Simulation summary

GGA-PBEsol run on monoclinic GeSi₅C₅Sn [Cm], Sb-on-Si substitution (next to 3 C), substitution level 1/15 finished: a-axis length = 5.705 Å, lattice constant b = 10.05 Å, cell length c = 5.758 Å, ⟨d_NN⟩ (dopant site, 3-fold coordination) = 2.110 Å, ΔV/V (per-atom volumes) = 2.227 %